Computed values

PBEsol on HSE06 geometries run on m-ZrO2, N–vacancy defect pair (N_O–V_O), charge 0, spin 1/2, on the O site with 4 Zr at a mean 2.21 Å and the O site with 3 Zr at a mean 2.09 Å, about C1 symmetry, nucleus: Zr with 6 O at 2.08 to 2.28 Å and 1 N at 2.21 Å, 6.23 Å from the atom with the most spin (remark: hardly checked against measurements for such a metal; much of the isotropic part may be the PAW potential's error; the isotropic part is numerically unsure by about 3 MHz; the orbital term is left out, and may be large; the isotropic part lacks core polarization) finished: ⁹¹Zr Fermi contact term A_iso = -10.6 MHz